First-principles data

lithium oxide (LiO) (No. 62), (001) slab, 9.2 Å slab; r²SCAN+rVV10; specific surface energy: 1.2 J/m^2
intermetallic Ni8Cu (110) surface (No. 139), 15.6 Å slab; DFT (r2SCAN); average nearest-neighbor distance: 2.427 angstrom; vertical distance between the film's topmost and bottommost nuclei: 13.88 angstrom; shortest nearest-neighbor distance: 2.403 angstrom
LiNbO3-type MgTiO3 (No. 161); TASK; calculated largest eigenvalue gap in the neighborhood of the Fermi level: 4.418 eV; calculated energy gap between occupied and unoccupied states: 4.418 eV; vs experimental value: MgTiO3 (geikielite, R-3): band gap = 3.7 eV
Pt9CuSn2 (P4/mmm); r²SCAN-L; near-Fermi-level density of states (DOS, window half-width ≈ 0.4 eV): 0.761 states/eV per atom
intermetallic Ni2AuIn (No. 123), Ag substitutional on Au, 1 out of 8; SevenNet-0 (machine-learned potential) (remark: doubtful: it relaxed to a cell whose proportions differ from the given one's by over 8%); ΔE_sub: 0.3 eV
hexagonal diamond Si (P63/mmc), (10-11) surface, 13.2 Å film, hydrogen-capped; DFT (r2SCAN); electron affinity (EA): 3.7 eV
Ta4Nb5 (P-3m1), (10-10) surface, 12.0 Å film; HISS; calculated band gap: 0.0 eV
tin zinc sulfide (SnZnS2) (No. 8), two-dimensional structure, thickness of 3 layers; rVV10; effective mass of electrons: 0.35 m_0
Mn3Sn2Se2 (R-3m), Ge substituting for Sn (12-fold site), 1 in 8; DFT (r2SCAN) (remark: doubtful: it includes the strain energy of another functional's geometry); ΔE_sub: 0.4 eV
magnesium cadmium chloride (MgCd2Cl6) (No. 12), two-dimensional structure, 1L; SevenNet-l3i5+D3(BJ) (machine-learned potential); energy of cleavage: 0.2 J/m^2
Hg3As2Cl2 (P-1), neutral Cl vacancy, 35-atom cell; r²SCAN+D4; total spin magnetic moment of the cell: 1 μ_B; maximum spin magnetic moment on a single atom: 0.409 μ_B
Sr2ZnSeO6 (No. 225); hybrid DFT (HSE06); effective mass of electrons: 0.26 m_0